Calculated properties

* the gas-phase protolysis Ni(CH2CHCH2)Cp + N2H4 → Ni(CH2CHCH2)(NH2NH) + CpH: ωB97X-D3(BJ) ΔS‡ (298 K, 1 bar, singlet path, vs. separated reactants) -163.4 J/(mol K), ΔE_ZPE (singlet TS minus separated reactants) -7.6 kJ mol⁻¹
* 4H-SiC, O–O defect pair (O_C–Oᵢ), 4H polytype, charge +1, spin 1/2, on the hexagonal site of C, about Cs symmetry, nucleus: Si with 3 C at 1.87 to 1.89 Å, with the most spin: r2SCAN on HSE06 geometries (remark: this charge is never the stable one) atomic spin population (Voronoi partitioning) 0.477 electrons
* amorphous indium-zinc oxide (1:3 In:Zn), Zn atom (neighbours O at 1.92, 1.93 and 2.03 Å; H at 1.61 Å; nearest metal Zn at 2.64 Å; 1.61 Å from the defect) at an O vacancy holding two H (charge +1; as two H on metals; the missing O was bonded to 2 In and 2 Zn; nearest metals Zn at 1.8 Å, Zn at 2.4 Å, In at 2.5 Å, In at 2.6 Å and Zn at 2.7 Å): r2SCAN (remark: a learned potential made the glass; the structure isn't a minimum in HSE06; the isotropic part lacks core polarization; this form is never the stable one in HSE06) a_iso(⁶⁷Zn) 24.1 MHz, zinc-67 principal hyperfine parameter A of smallest magnitude 19.8 MHz, principal value of A(⁶⁷Zn) with the second-largest magnitude 22.0 MHz, largest-magnitude principal component of the zinc-67 hyperfine interaction 30.5 MHz
* InGaZnO₄ (amorphous), O atom (bonded to 2 In and 1 Ga at 1.84 to 2.12 Å), defect-free, quenched sample 8: r2SCAN with semicore states (remark: such values missed their lab check; a learned potential made the glass) C_Q (e²qQ/h) of ¹⁷O 5.42 MHz
* reactant complex of the gas-phase oxidative addition Ir(MeCp) + NH3 → IrH(MeCp)(NH2), triplet: ωB97X-D3(BJ) r_N–H (bond cleaved in the reaction) 1.02 Å, Mayer bond order (MBO) of the N–H bond cleaved during the reaction 0.97, Ir–N distance (bond formed in the reaction) 2.14 Å, Mayer bond order (MBO) of the Ir–N bond created during the reaction 0.52, Ir–H distance (bond formed in the reaction) 2.67 Å, Mayer bond order (MBO) of the Ir–H bond created during the reaction 0.00
* HfO₂-on-SiO₂ dielectric stack on the (001) surface of silicon, Si atom (bonded to 1 O at 1.65 Å, 1 Cl at 2.08 Å and 2 Si at 2.29 to 2.31 Å; bonded to the added Cl; 0.8 Å into the Si from the Si/SiO2 interface at the channel's upper face) at a Si dangling bond (backed by two Si and one O) with added Cl (charge 0; 0.2 Å into the Si from the Si/SiO2 interface at the channel's upper face) in a stack: HSE06 (remark: one small model of the interface) ground-state Si partial charge from intrinsic atomic orbitals 0.83 e
* YAl₃N₄ (Cm), Y-site Si (SiY), an ordered alloy, with the pure elements as reservoirs: rev-vdW-DF2 with HSE06 band edges (remark: not checked against measurements) E_form (E_F at midgap) -1.51 eV, favoured charge state with the Fermi energy at the middle of the band gap 1 e
* gas-phase fragmentation of Zr(GeH₃)Cl₃⁺ to Cl⁺ and neutral Zr(GeH₃)Cl₂: ωB97M-V//ωB97X-D3(BJ) (remark: not checked against measurements) 0 K dissociation energy 9.22 eV
* free pair of neutral krypton and xenon atoms, lowest electronic state found, spin-unrestricted: scalar-relativistic r2SCAN net unpaired electron count at an internuclear distance of 3.5 Å 0.00, net unpaired electron count at an internuclear distance of 3.75 Å 0.00
* GaN, Ga-site Pt (PtGa): HSE06 d_min(Pt–N), q = +2 1.96 Å, displacement of Pt from the lattice site in charge state +2 0.08 Å, d_min(Pt–N), q = +1 2.01 Å, displacement of Pt from the lattice site in charge state +1 0.03 Å, d_min(Pt–N), q = 0 2.09 Å, displacement of Pt from the lattice site in charge state 0 0.02 Å
* amorphous indium gallium zinc oxide with an atomic ratio of In:Ga:Zn = 1:3:2, O atom (of those within 4 Å) whose 1s level changes most at an O vacancy (charge 0): r2SCAN with half a core hole (remark: such values missed their lab check; a learned potential made the glass) O K-edge XAS onset energy averaged over 16 sites (at a cross section of 0.25 Mb, broadened by 1 eV, aligned to the experimental ZnO peak) 532.28 eV, minimum O K-edge absorption onset over 16 sites (cross-section threshold 0.25 Mb, 1 eV broadening, calibrated to the measured ZnO peak) 531.37 eV, O K-edge XAS leading-edge position at a cross section of 0.25 Mb, maximum over 16 absorbing sites, with 1 eV broadening and energies calibrated to the measured ZnO peak 533.04 eV, standard deviation (1σ) of the O K-edge absorption onset over 16 sites 0.49 eV, mean E_onset at the O K edge (4 sites bonded to 2 Ga + 1 Zn, threshold 0.25 Mb, broadening 1 eV, calibrated to expt. ZnO peak) 532.78 eV, mean E_onset at the O K edge (3 sites bonded to 1 Ga + 3 Zn, threshold 0.25 Mb, broadening 1 eV, calibrated to expt. ZnO peak) 532.03 eV
* Lu/Nb co-substituted Pca2₁ HfO₂ (Lu on 6.25% of cation sites, Nb on 6.25% of cation sites), stress-free, one quasi-random Hf28Lu2Nb2O64 cell, uniform polarization reversal with the polar and spacer layers swapping roles: r2SCAN+rVV10 (remark: this method missed its lab check; another path to the same state is lower; real films switch at far lower fields) intrinsic coercive field from the maximum slope of the switching path, forward 15.5 MV/cm, backward intrinsic coercive field (maximum-slope estimate from the switching path) 15.4 MV/cm